Calculated properties

1. gaseous NbF5(PMe3), name: pentafluoro(trimethylphosphine)niobium: ωB97X-D3(BJ) min. Nb-F distance (centre to ligand) 1.861 Å, longest center-to-ligand Nb–F distance 1.878 Å, Nb–P separation 2.663 Å, min ∠F-Nb-F 88 degrees, maximum bond angle θ(F-Nb-F) 163 degrees, min ∠F-Nb-P 79 degrees